{"formula": "cubic potassium hexabromopalladate(IV)", "xc": "r2SCAN+rVV10", "crystal density [g cm⁻³]": 4.18, "energy of cohesion [eV per atom]": 2.79}
{"formula": "Nb3B3C", "sg": "Cmcm", "xc": "r²SCAN", "crystal density [g cm⁻³]": 7.32, "energy of cohesion [eV per atom]": 7.28, "D(EF) [per eV per atom]": 0.22}
{"formula": "orthorhombic HgTe3Y4", "sg": "Cmmm, #65", "xc": "r2SCAN+rVV10", "crystal density [g cm⁻³]": 6.74, "ΔE vs. competing phases [meV/atom]": -10, "energy of cohesion [eV per atom]": 4.55, "D(EF) [per eV per atom]": 0.30}
{"formula": "tetragonal AsFRaZn", "sg": "P4/nmm, #129", "xc": "r2SCAN+rVV10", "crystal density [g cm⁻³]": 7.16, "ΔE vs. competing phases [meV/atom]": -31, "energy of cohesion [eV per atom]": 3.89}
{"formula": "orthorhombic AlGe2Ho2", "sg": "Immm, #71", "xc": "r²SCAN", "crystal density [g cm⁻³]": 7.99, "ΔE vs. competing phases [meV/atom]": 8, "D(EF) [per eV per atom]": 0.49}
{"formula": "monoclinic LiAlF4 (lithium tetrafluoroaluminate)", "sg": "P2_1/c, #14", "xc": "PBEsol", "crystal density [g cm⁻³]": 3.09}
{"formula": "cubic IScTe", "sg": "F-43m, #216", "xc": "r2SCAN+D4", "crystal density [g cm⁻³]": 4.87, "ΔE vs. competing phases [meV/atom]": 26}
{"formula": "CaAuSb", "sg": "P63/mmc", "xc": "r²SCAN", "crystal density [g cm⁻³]": 7.74, "ΔE vs. competing phases [meV/atom]": 6, "energy of cohesion [eV per atom]": 3.60, "D(EF) [per eV per atom]": 0.03}